{"formula": "Ag(100)|MgO|NiO at −1.4% strain", "xc": "Our DFT code (PBE)", "workfunction [eV]": 4.31, "E_ord [meV]": 115, "stress in the film [N/m]": -1.29, "work of separation [J/m^2]": 0.376}
{"formula": "Pd(100)|NiO|NiO|MgO at +1.3% strain", "xc": "VASP (PBE+U)", "workfunction [eV]": 3.28, "E_ord [meV]": 53.2, "work of separation [J/m^2]": 0.809}
{"formula": "Ag(100)|NiO|NiO|NiO at −1.3% strain", "xc": "VASP (PBE+U)", "workfunction [eV]": 3.54, "E_ord [meV]": 63.0, "work of separation [J/m^2]": 0.437}
{"formula": "Au(100)/MgO/MgO/NiO at −2% strain", "xc": "Our DFT code (r2SCAN)", "workfunction [eV]": 4.41, "E_ord [meV]": 115, "work of separation [J/m^2]": 0.611}
{"formula": "NiO/MnO/NiO/Ag(100) under 0.7% tensile strain", "xc": "VASP (PBE+U)", "workfunction [eV]": 3.71, "E_ord [meV]": 49.6, "work of separation [J/m^2]": 0.512}